DFT results

[RPBE//rev-vdW-DF2] elementary step CHNH* + * → HCN* + H* on C54-TiSi₂(111) with Si termination: activation barrier from the adsorbed reactant = 1.21 eV
[HSE06 on r2SCAN geometries] glassy InGaZnO₄, In atom (neighbours O at 2.08, 2.10, 2.13, 2.23 and 2.27 Å; nearest metal Ga at 3.04 Å; 2.17 Å from the defect) at an O vacancy (charge +1; the missing O was bonded to 3 In and 1 Zn; nearest metals Zn at 1.8 Å, In at 2.2 Å, In at 2.4 Å, In at 2.5 Å and Zn at 3.0 Å) (remark: a learned potential made the glass; this form is never the stable one in HSE06): net s spin on the atom (in its PAW sphere) = 0.028 electrons, net p spin on the atom (in its PAW sphere) = 0.031 electrons, net d spin on the atom (in its PAW sphere) = 0.015 electrons
[DFT-r2SCAN] an extra O atom in amorphous TiSi, in one cell, at the most stable site, with nearby atoms Ti 1.92, Ti 1.97, Ti 2.04, Ti 2.05 Å away (remark: a most stable site has a host atom moved to another place, and a lower one may have been missed; a learned potential made the glass): Bader charge of O = -1.34 e, rough partial volume of O = 5.9 Å³, largest displacement of a host atom (one of Si) = 1.69 Å
[transition-state theory on r2SCAN+rVV10] clean Mo(110), reaction MoO2Cl2 → MoO2Cl* + Cl* at a full inhibitor layer of hexamethyldisilazane (bound by SiMe3(NHSiMe3) → SiC3H10N* + SiC3H9*; 1.3 per nm²), less one molecule per cell,, 1.54 nm² cell, gas at 10 Pa (remark: not checked against measurements; an upper limit; with estimated vibrations): log10 of the reaction probability per collision (400 °C) = 0.0
[rev-vdW-DF2] reaction Rh(Cp)* + O* → Rh(cyclo[CCHCHCHCH])* + OH* on Rh(211): C-H distance in the transition state (breaking bond) = 1.38 Å, H-O distance in the transition state (forming bond) = 1.21 Å, magnitude of the transition state's imaginary frequency (rigid slab) = 1310 cm-1, net Bader charge on the adsorbate in the transition state = -0.50 e, zero-point correction to the forward barrier = -0.12 eV
[scalar-relativistic MP2] free pair of neutral mercury atoms, lowest electronic state found, classical scattering by the repulsive part of the potential, by centre-of-mass energy (remark: not checked against measurements): momentum-transfer cross section (at 100 eV) = 6.30 Å², momentum-transfer cross section (at 300 eV) = 4.15 Å²
[scalar-relativistic r2SCAN] isolated neutral B–Zr diatomic system, lowest electronic state found: highest occupied orbital energy (0.125 Å apart) = -4.35 eV, highest occupied orbital energy (0.15 Å apart) = -4.37 eV, highest occupied orbital energy (0.2 Å apart) = -4.44 eV, highest occupied orbital energy (0.25 Å apart) = -4.42 eV, highest occupied orbital energy (0.3 Å apart) = -3.76 eV, highest occupied orbital energy (0.35 Å apart) = -2.96 eV
[ωB97M-V/C-PCM//B3LYP-D4] the aqueous cleavage of the Si-O bond of Si(NHSiH3)2(OH)-OSiH3 (a cluster model of silicon oxynitride) by water, 3 further explicit waters, in pure water, associative path (remark: this method missed its lab check; the change with temperature is unreliable): log10 of the Eyring rate per bond in s⁻¹ (80 °C, in pure water) = -2.9, log10 of the Eyring rate per bond in s⁻¹ (160 °C, in pure water) = -1.9
[rev-vdW-DF2] NH adsorbed on bare Ir(111), coverage 0.98 per nm², intact: shortest bond from adsorbate N to surface Ir = 2.01 Å
[r2SCAN + spin-orbit coupling + Boltzmann transport with a constant relaxation time] AuScGe (space group P6₃mc), r2SCAN structure (remark: the same calculation in r2SCAN missed its lab check on Hall coefficients for a constant mean free path; its Fermi surface is small, so slight doping could change this greatly; a component's sign depends on the scattering that is assumed): ordinary weak-field Hall coefficient at 295 K (negative if electron-like) (field along a) = 202 ×10⁻¹⁰ m³/C, ordinary weak-field Hall coefficient at 295 K (negative if electron-like) (field along c) = 320 ×10⁻¹⁰ m³/C, ordinary weak-field Hall coefficient at 295 K (negative if electron-like) (averaged over directions) = 241 ×10⁻¹⁰ m³/C
[DFT-HSE06] Si₂ON₂ (space group Cmc2₁), substitutional Cu impurity at the Si site (remark: this method missed its lab check on levels): zero phonon line (electron capture at charge -1) = 3.99 eV, relaxation energy (electron capture at charge -1) = 0.70 eV, mean phonon energy (electron capture at charge -1) = 111 meV, lower bound on the Huang Rhys factor (electron capture at charge -1) = 6.3, classical barrier to nonradiative capture (electron capture at charge -1) = 3.89 eV, emission peak if radiative (electron capture at charge -1) = 3.29 eV
[scalar-relativistic r2SCAN] isolated neutral Pd–Hg diatomic system, lowest electronic state found, the interaction energy over the bare nuclei's repulsion (remark: not checked against measurements): screening function (0.4 Å apart) = 0.0619, screening function (0.45 Å apart) = 0.0485, screening function (0.5 Å apart) = 0.0387, screening function (0.6 Å apart) = 0.0257, screening function (0.7 Å apart) = 0.0172, screening function (0.8 Å apart) = 0.0116